According to r2SCAN+rVV10, Na5OI2Br [Immm] has a distance to the next valence band of 0.00 eV.
At the r2SCAN level, Ca2Ir3PtGe4 [P-4m2] shows a shear modulus of 37.9 GPa, a Young's modulus of 105 GPa, a Poisson ratio of 0.38, a density of 10.5 g/cm³, a hydrostatic bulk modulus of 143 GPa and a universal anisotropy index of 0.74.
According to r2SCAN, the Sc-Ag-Sn compound Sc₂Ag₃Sn₃ [Pmmm] has a field gradient Vzz (Sc) of 0.88 ×10²¹ V/m², a field gradient's asymmetry (Sc) of 0.12, a quadrupole coupling size (Sc) of 4.68 MHz and a highest NQR line (Sc) of 1.00 MHz.
At the r2SCAN+U level, the barium gadolinium neptunium oxide Ba₂GdNpO₆ [Fm-3m] shows a field gradient Vzz (Ba) of 0.31 ×10²¹ V/m², a field gradient's asymmetry (Ba) of 0.00, a quadrupole coupling size (Ba) of 1.79 MHz, a highest NQR line (Ba) of 0.893 MHz, a field gradient Vzz (Gd) of 2.11 ×10²¹ V/m² and a field gradient's asymmetry (Gd) of 0.00.
At the r2SCAN level, Li6CeU2N6 [P-3] shows a site moments (Ce) of 0.83 μB, a site moments (U) of 1.32 μB and a site moments (N) of -0.07 μB.
According to r2SCAN+rVV10, the potassium magnesium thorium telluride K₂MgThTe₄ [P2/m] has a field gradient Vzz (Mg) of 0.59 ×10²¹ V/m², a field gradient's asymmetry (Mg) of 0.38, a quadrupole coupling size (Mg) of 2.86 MHz, a highest NQR line (Mg) of 0.834 MHz, a field gradient Vzz (Th) of -9.74 ×10²¹ V/m² and a field gradient's asymmetry (Th) of 0.35.
At the r2SCAN level, the Hf-Ti-Rh compound Hf₃TiRh₄ [P4/mmm] shows a permittivity at 633 nm (ε1) of -1.4 and a permittivity at 633 nm (ε2) of 10.
According to r2SCAN+rVV10, C24H26N4S2 [P-1] has a volume of 9.1 Å³/atom.